## LiBa2AgP2 [P-6m2]
SOGGA11 results
calculated smallest direct gap: 0.692 eV

## SnY4S7 [P-3m1], at 1.5 GPa
r²SCAN+rVV10 results
calculated smallest direct gap: 1.699 eV

## C12H4F4Cl2Se2 [P-1], -1.5% uniaxial strain parallel to [010]
HSE06+D3 results
calculated smallest direct gap: 2.602 eV
hole mass (harmonic mean over directions): 1.057 m_e
energy relative to the unstrained cell: 0.510 meV/atom
uniaxial stress, positive in tension: -0.761 GPa

## Mg2PbHg4Se7 [R3m], pressure: 4 GPa
HSE06 results
calculated smallest direct gap: 0.814 eV

## Sr2LiAuO4 [P4/mmm]
HSE06 results
calculated smallest direct gap: 3.042 eV

## BaNiO3 (barium nickel trioxide) [P63mc]
DD-PBE0 results
calculated smallest direct gap: 2.959 eV

## Li2TlNbO4 [I-42m]
GW (G₀W₀@PBEsol) results
calculated smallest direct gap: 4.553 eV

## LaVS4 [I41/a]
HSE06 results
calculated smallest direct gap: 1.688 eV

## In3GaN4 [R-3m], pressure: 2.5 GPa
TASK results
calculated smallest direct gap: 1.446 eV

## In2Al4P3Sb3 [P-4m2]
mTASK results
calculated smallest direct gap: 1.604 eV

## NbN (niobium mononitride) [I41md]
r²SCAN results
calculated smallest direct gap: 0.842 eV

## In3Al3P4As2 [P3m1], +1% biaxial strain in the (0001) plane
PBEsol+D3 results
calculated smallest direct gap: 0.858 eV

## Ga4Al4P5As3 [Pmm2], pressure: 8 GPa
PBE0 results
calculated smallest direct gap: 2.705 eV
median energy of the optical transitions: 6.173 eV

## MgHgGe2P4 [I-4], +2.4% [001] uniaxial strain, lateral dimensions fixed
PBEsol results
calculated smallest direct gap: 0.859 eV

## OsO4 (osmium(VIII) oxide) [I-42m]
ωB97X results
calculated smallest direct gap: 9.739 eV

## Cs4KCuO2Te [P4/mmm]
evGW0@r²SCAN results
calculated smallest direct gap: 2.021 eV